BaZn2AlGe in Fmm2 by r2SCAN+SOC => volume 22 Å³/atom